Computed values

When Nb3W4Mo in I4/mmm is calculated with DFT-r2SCAN, the computed band gap is 0.00 eV.
We ran r2SCAN-L on C15 NbCo2 in Fd-3m and found that its computed band gap is 0.00 eV. Experiment gives NbCo2 (Fd-3m) a band gap of 0 eV (MgCu2 type, a metal, no gap).
When BaLi4As2 in R-3m (in the unit cell of BaLi4Sb2) is calculated with HSEsol, the computed band gap is 1.35 eV.
When KO2Cl in Cmcm is calculated with B1WC, the computed band gap is 3.76 eV.
We ran evGW0@r2SCAN on W2CrSe4Te2 in P3m1 (at 8 GPa) and found that its computed band gap is 0.58 eV.
When Ir5CuAl4 in P4/mmm (-1.5% biaxial strain in the (001) plane) is calculated with WC, the computed band gap is 0.00 eV.
When Ta3WTi2C6 in P-3m1 is calculated with optB86b-vdW, the computed band gap is 0.00 eV.
When WRu3CoSi5 in P4mm (+1.2% biaxial strain in the (001) plane) is calculated with r2SCAN+rVV10, the computed band gap is 0.00 eV.